Calculated properties

monoclinic BaNa<sub>2</sub>SnS<sub>2</sub>Se<sub>2</sub> (C2) was studied in PET-OMAD-S (machine-learned potential), where its atomic volume equals 27.7 Å^3/atom.

Within GGA-PBEsol, Ca2In4Si3Ge (Cm) is found to have an atomic volume of 23.8 Å^3/atom.